When platinum dioxide (Pnma) is calculated with r²SCAN, the calculated direct band gap is 1.43 eV.

When MnNiZn (Cmcm) is calculated with r²SCAN, the shear modulus μ is 41 GPa and the tensile modulus is 113 GPa.